DFT results

When La3Mg2Sn4 (C2/m, #12) is calculated with r2SCAN, the bare intraband plasma frequency ħω_p is 2.25 eV, the smallest eigenvalue of the unscreened plasma frequency tensor is 1.64 eV, the lowest plasmon excitation energy is 12.55 eV, the solar absorptance αs (opaque) is 49 %, the visible transmittance T_vis at a film thickness of 10 nm is 23 % and the width of the energy range where the principal components of Re ε differ in sign is 0.00 eV.